{"formula": "fluorine substituting for oxygen in amorphous indium gallium zinc oxide (In:Ga:Zn = 1:2:1)", "xc": "HSE06 (relaxed in HSE06)", "remark": "a learned potential made the glass; not checked against measurements; a lower hop is often missed; one hop doesn't show how mobile it is", "spread (standard deviation) across sites of the lowest one-hop diffusion barrier of F, charge +1 [eV]": 0.41}
{"formula": "Si₂Ge-back-bonded Ge dangling bond near the interface of SiO₂ with strain-free Si₀.₅Ge₀.₅(001)", "case": "0.5 Å into the Si0.5Ge0.5 from interface 2, total charge 0, reaction: Ge-H + NH3 → Ge-NH2 + H2", "xc": "HSE06", "remark": "one path at one site in one model; the bonds that change differ from those named; an end point may not be fully relaxed; not checked against measurements", "activation barrier in the forward direction [eV]": 1.52, "reverse barrier [eV]": 0.25, "ΔE_rxn [eV]": 1.26}
{"formula": "SiO₂-covered Si₃N₄", "case": "added Sb atom (bonded to 3 N at 2.11 to 2.43 Å and 1 Si at 2.62 Å; 6.5 Å into the amorphous Si3N4 from the interface) at a Si dangling bond (backed by three N) with Sb in place of the Si (charge -2; 6.5 Å into the amorphous Si3N4 from the interface) in a stack", "xc": "PBEsol ΔSCF on HSE06 geometries", "remark": "atoms' shifts narrowly missed their lab check; one small model of the interface; the defect has rebonded away from its first site", "ΔEB(Sb 3d) relative to SbH₃(g) (solid from E_VBM of a-Si₃N₄, gas from E_vac) [eV]": -8.65}
{"formula": "O adsorbed on clean Ag(111), coverage 27.8 nm⁻²", "case": "removal of one surface atom as Ag(g), 0.86 nm² cell", "xc": "rev-vdW-DF2//r2SCAN+rVV10", "remark": "not checked against measurements; a rebuilt layer, which a real surface needn't reach; an upper bound; the slab may be too thin", "removal energy at the easiest site found, with any ligands taken from the surface [eV]": 2.85}